Q: What does r2SCAN+rVV10 give for wurtzite GaN containing 50 at.% scandium relative to total cations ((0001)-oriented film at 0% biaxial strain, single Ga24Sc24N48 special quasirandom structure)?
A: The average effective coordination number of Ga is 4.0, the mean interatomic distance from Ga to its bonded neighbors is 1.966 Å, the average effective coordination number of Sc is 4.0, the mean interatomic distance from Sc to its bonded neighbors is 2.087 Å, the average effective coordination number of N is 3.9 and the mean interatomic distance from N to its bonded neighbors is 2.018 Å.